Simulation summary

a-Al2O3 slab with 7.2 surface OH per nm², reaction [C2H3O2]* + MoOCl4 → Cl* + [C2H3O2]MoOCl3* at a full inhibitor layer of acetic acid (bound by AcOH + OH* → C2H3O2* + H2O; 5.4 per nm²), 1.11 nm² supercell
functional: r2SCAN+rVV10
remark: an unconfirmed saddle; one patch of a glass that a learned potential made; other bonds change too; the reference layer relaxed to a lower form; the slab has a lower form
Bader charge of the reacting Al atom at the transition state: 2.58 e
Bader charge of the reacting O atom at the transition state: -1.25 e
Bader charge of the reacting Mo atom at the transition state: 2.51 e
Bader charge of the reacting Cl atom at the transition state: -0.80 e